GaN(101̄0) with 2.0 × 10¹⁴ NH₂ cm⁻² replaced by Cl, starting from one NH₂ per top Ga and one H per top N, reaction NH2(surface) + HCl(g) → Cl(surface) + NH3(g), 0.99 nm² supercell by rev-vdW-DF2//r2SCAN+rVV10 (remark: not checked against measurements) -> mean differential reaction energy over the range from zero to this coverage -1.10 eV, coverage-averaged reaction energy, 1.0 nm⁻² → this coverage -1.10 eV
silicon (111) surface, initially bare with a (2×2) adatom and rest-atom structure, with 5.2 × 10¹⁴ Br atoms/cm² adsorbed, reaction HBr(g) → Br(surface) + 1/2 H2(g), 1.53 nm² supercell by HSE06//r2SCAN+rVV10 (remark: r2SCAN+rVV10 missed its lab check on metals; a rebuilt layer, which a real surface needn't reach) -> mean differential reaction energy over the range from zero to this coverage -1.67 eV
asymmetric-dimer Si₀.₅Ge₀.₅(100)-p(2×2) dosed from the pristine state to 1.6 adsorbed O per nm², reaction H2O(g) → O(surface) + H2(g), 1.23 nm² supercell by r2SCAN+rVV10 (remark: this method missed its lab check on metals; a rebuilt layer, which a real surface needn't reach; one random arrangement of the alloy) -> mean differential reaction energy over the range from zero to this coverage -1.41 eV
α-Al₂O₃(11̄02) (initially bare) after replacement of 6.6 O/nm² with 2 F per O, reaction O(surface) + F2(g) → 2 F(surface) + 1/2 O2(g), 1.22 nm² supercell by rev-vdW-DF2//r2SCAN+rVV10 (remark: not checked against measurements; a rebuilt layer, which a real surface needn't reach) -> mean differential reaction energy over the range from zero to this coverage -5.01 eV
tungsten (110) surface, bare before adsorption, with 7.1 × 10¹⁴ Br atoms/cm² adsorbed, reaction 1/2 Br2(g) → Br(surface), 0.85 nm² supercell by r2SCAN+rVV10 (remark: this method missed its lab check) -> mean differential reaction energy over the range from zero to this coverage -2.69 eV, coverage-averaged reaction energy, 4.7 nm⁻² → this coverage -2.30 eV
molybdenum (100) surface, bare before adsorption, with 20.2 × 10¹⁴ H atoms/cm² adsorbed, reaction H(g) → H(surface), 0.79 nm² supercell by rev-vdW-DF2//r2SCAN+rVV10 (remark: r2SCAN+rVV10 missed its lab check; r2SCAN+rVV10's magnetism here may be an artefact) -> mean differential reaction energy over the range from zero to this coverage -3.05 eV
initially bare Rh(100), after adsorbing 10.5 I per nm², reaction 1/2 I2(g) → I(surface), 1.15 nm² cell by rev-vdW-DF2//r2SCAN+rVV10 (remark: r2SCAN+rVV10 missed its lab check; a rebuilt layer, which a real surface needn't reach; r2SCAN+rVV10's magnetism here may be an artefact) -> mean differential reaction energy over the range from zero to this coverage -1.57 eV, coverage-averaged reaction energy, 7.0 nm⁻² → this coverage -0.54 eV
O adsorbed at 26.5 per nm² on H-terminated Ge(110) (one H on each top Ge), reaction 1/2 O2(g) → O(surface), 1.36 nm² supercell by r2SCAN+rVV10 (remark: this method missed its lab check on metals; a rebuilt layer, which a real surface needn't reach) -> mean differential reaction energy over the range from zero to this coverage -2.64 eV, coverage-averaged reaction energy, 17.7 nm⁻² → this coverage -2.42 eV
HF/β-Si₃N₄(0001) (reconstructed, initially bare, HF coverage 6.0 nm⁻²), reaction HF(g) → HF(surface, split or whole), 1.50 nm² supercell by RPA@PBEsol//r2SCAN+rVV10 (remark: not checked against measurements; a rebuilt layer, which a real surface needn't reach; its edge-sharing tetrahedra may be unusually reactive) -> mean differential reaction energy over the range from zero to this coverage -4.00 eV
clean ZrN(100) surface after uptake of 7.2 S atoms/nm², reaction 1/2 S2(g) → S(surface), 0.84 nm² supercell by RPBE//r2SCAN+rVV10 (remark: not checked against measurements; a rebuilt layer, which a real surface needn't reach; the slab may be too thin) -> mean differential reaction energy over the range from zero to this coverage -1.92 eV, coverage-averaged reaction energy, 4.8 nm⁻² → this coverage -2.11 eV
niobium (110) surface, bare before adsorption, with 13.0 × 10¹⁴ Br atoms/cm² adsorbed, reaction 1/2 Br2(g) → Br(surface), 0.92 nm² supercell by rev-vdW-DF2//r2SCAN+rVV10 (remark: r2SCAN+rVV10 missed its lab check; a rebuilt layer, which a real surface needn't reach) -> mean differential reaction energy over the range from zero to this coverage -2.16 eV, coverage-averaged reaction energy, 9.8 nm⁻² → this coverage -1.02 eV
initially bare rutile SnO2(110), after adsorbing 7.0 HBr per nm², reaction HBr(g) → HBr(surface, split or whole), 1.29 nm² cell by HSE06//r2SCAN+rVV10 (remark: not checked against measurements; a rebuilt layer, which a real surface needn't reach; sensitive to the slab's thickness) -> mean differential reaction energy over the range from zero to this coverage -1.29 eV, coverage-averaged reaction energy, 4.7 nm⁻² → this coverage -0.32 eV
aluminum (100) surface, bare before adsorption, with 12.6 × 10¹⁴ I atoms/cm² adsorbed, reaction HI(g) → I(surface) + 1/2 H2(g), 1.27 nm² supercell by r2SCAN+rVV10 (remark: this method missed its lab check; a lower structure may exist; a rebuilt layer, which a real surface needn't reach) -> mean differential reaction energy over the range from zero to this coverage -1.25 eV
initially bare bixbyite-type Y₂O₃(111) after O → 2 Br exchange at 4.6 O sites per nm², reaction O(surface) + 2 HBr(g) → 2 Br(surface) + H2O(g), 1.94 nm² supercell by HSE06//r2SCAN+rVV10 (remark: not checked against measurements; a rebuilt layer, which a real surface needn't reach) -> mean differential reaction energy over the range from zero to this coverage -2.24 eV, coverage-averaged reaction energy, 3.1 nm⁻² → this coverage -1.02 eV
ruthenium (101̄0) surface, bare before adsorption, with 1.1 × 10¹⁴ I atoms/cm² adsorbed, reaction 1/2 I2(g) → I(surface), 0.92 nm² supercell by r2SCAN+rVV10 (remark: this method missed its lab check; r2SCAN+rVV10's magnetism here may be an artefact) -> mean differential reaction energy over the range from zero to this coverage -2.58 eV
clean InP(110) surface after uptake of 8.2 O atoms/nm², reaction O(g) → O(surface), 1.47 nm² supercell by r2SCAN+rVV10 (remark: this method missed its lab check on metals; a rebuilt layer, which a real surface needn't reach) -> mean differential reaction energy over the range from zero to this coverage -5.93 eV
initially bare Ta(110), after adsorbing 6.5 O per nm², reaction O(g) → O(surface), 0.92 nm² cell by rev-vdW-DF2//r2SCAN+rVV10 (remark: r2SCAN+rVV10 missed its lab check) -> mean differential reaction energy over the range from zero to this coverage -8.10 eV
rearranged configuration of clean monoclinic ZrO₂(001) after Cl-for-O substitution (2.8 O nm⁻², 2 Cl per O), reaction O(surface) + Cl2(g) → 2 Cl(surface) + 1/2 O2(g), 1.07 nm² supercell by rev-vdW-DF2//r2SCAN+rVV10 (remark: not checked against measurements; a rebuilt layer, which a real surface needn't reach) -> mean differential reaction energy over the range from zero to this coverage -1.01 eV
initially bare tetragonal SrTiO3(001), TiO2-ended, after replacing 2.5 O per nm² by 2 F each, reaction O(surface) + F2(g) → 2 F(surface) + 1/2 O2(g), 1.21 nm² cell by rev-vdW-DF2//r2SCAN+rVV10 (remark: not checked against measurements) -> mean differential reaction energy over the range from zero to this coverage -5.29 eV
0.8 HF nm⁻² adsorbed on fluorinated anatase TiO₂(001) bearing 4.7 terminal F nm⁻², reaction HF(g) → HF(surface, split or whole), 1.28 nm² supercell by rev-vdW-DF2//r2SCAN+rVV10 (remark: not checked against measurements; a rebuilt layer, which a real surface needn't reach) -> mean differential reaction energy over the range from zero to this coverage -0.89 eV
initially bare monoclinic WO3(001), after adsorbing 0.9 HBr per nm², reaction HBr(g) → HBr(surface, split or whole), 1.08 nm² cell by rev-vdW-DF2//r2SCAN+rVV10 (remark: not checked against measurements) -> mean differential reaction energy over the range from zero to this coverage -0.61 eV
(010) face of orthorhombic NiSi (Pnma, b shortest), initially bare, with oxygen adsorbed at an areal density of 0.9 atoms nm⁻², reaction O(g) → O(surface), 1.13 nm² supercell by RPBE//r2SCAN+rVV10 (remark: not checked against measurements; a rebuilt layer, which a real surface needn't reach; the starting surface has a lower form) -> mean differential reaction energy over the range from zero to this coverage -5.89 eV
α-quartz SiO2(10-10) with 7.6 vicinal silanols per nm², after replacing 7.6 OH per nm² by Cl, reaction OH(surface) + HCl(g) → Cl(surface) + H2O(g), 1.31 nm² supercell by r2SCAN+rVV10 (remark: not checked against measurements) -> mean differential reaction energy over the range from zero to this coverage 0.42 eV, coverage-averaged reaction energy, 5.4 nm⁻² → this coverage 0.40 eV
formerly bare c-TaN(100) after exchanging 5.2 N per nm² for F at 3 F per N, reaction N(surface) + 3/2 F2(g) → 3 F(surface) + 1/2 N2(g), 0.77 nm² supercell by rev-vdW-DF2//r2SCAN+rVV10 (remark: not checked against measurements; a rebuilt layer, which a real surface needn't reach; r2SCAN+rVV10's magnetism here may be an artefact; the slab may be too thin; the starting surface has a lower form) -> mean differential reaction energy over the range from zero to this coverage -10.63 eV